Simulation summary

carbon occupying one nitrogen site in a single layer of β-ZrNCl in vacuum by r2SCAN+rVV10 (remark: such values missed their lab check) => (+1/+2) thermodynamic transition level above the valence band edge 0.25 eV, (+1/+2) thermodynamic transition level below the conduction band edge 1.94 eV, (+2/+1) charge transition level relative to the vacuum level -6.70 eV, (-1/+1) thermodynamic transition level above the valence band edge 0.93 eV, (-1/+1) thermodynamic transition level below the conduction band edge 1.26 eV, (+1/-1) charge transition level relative to the vacuum level -6.02 eV
the reaction Ti(HBr)(NH2)Br* → Ti(NH2)Br* + HBr* on N/Ti-terminated TiN(100) by RPBE//rev-vdW-DF2 (remark: freeing the products takes more than this barrier; a reactant or product has no intact minimum) => barrier height from the adsorbed reactant to the transition state 0.06 eV